DFT results

According to DFT-r2SCAN, AgCu$_2$SbTe$_4$ (space group I$\bar{4}$2m, #121) has a net magnetic moment μ of 0.00 μB/atom.
According to DFT-r2SCAN, CuTaO$_3$ (space group R$\bar{3}$c, #167) has a net magnetic moment μ of 0.00 μB/atom.